Calculated properties

- trigonal Ta₂VMoC₂ [P3m1, no. 156], W at the vanadium position, 1/4 substitution: HSE06 hybrid DFT substitution energy E_sub 0.67 eV
- Zr2VAl3 [R-3m], Si substituting for Al, 1 in 12: r2SCAN meta-GGA density of states N(E) averaged over approximately E_F ± 0.4 eV 0.806 states/eV per atom
- orthorhombic MnPdCo₅Ni [Amm2, no. 38]: DFT (PBEsol) average volume per atom 11.3 Å^3/atom
- tetragonal Ti₂WCu [P4/mmm, no. 123], neutral O at an interstitial site, relative to the pure elements, supercell of 32 atoms: HSE06 hybrid DFT (remark: doubtful: it includes the strain energy of another functional's geometry) formation energy -3.65 eV
- monoclinic La₂Ni₂O₅ [C2/c, no. 15]: r2SCAN meta-GGA largest on-site spin moment 1.591 μ_B
- Nb2W2Ge3Si5 [Pmm2], neutral Nb-on-W antisite (next to 6 Ge and 4 Si), 24-atom cell, from the pure elements: PET-OMat-S (machine-learned potential) formation energy -0.66 eV
- monoclinic CoI₂O₆ [P2₁, no. 4], S at the O position (site 1 of 6), 1/24 substitution: HSE06 hybrid DFT substitution energy E_sub 2.27 eV
- rhombohedral Sc₄IrAg₃ [R-3m, no. 166], neutral Ag vacancy (next to 3 Ag, 3 Ir and 8 Sc), relative to the pure elements, supercell of 32 atoms: LAK (remark: doubtful: it includes the strain energy of another functional's geometry) formation energy 0.35 eV